rhombohedral lanthanum aluminium oxide, Sr substituting for La adjacent to Ca substituting for La by HSE06 (remark: the host may rearrange around Ca_La–Sr_La(0)) => binding energy ((Ca_La-Sr_La)⁰ from Ca_La⁰ + Sr_La⁰, positive means attraction) 0.62 eV
monoclinic zirconium(IV) oxide, vacant O site adjacent to Ti substituting for Zr by HSE06 => binding energy (Fermi energy at the conduction band edge, positive means attraction) -0.29 eV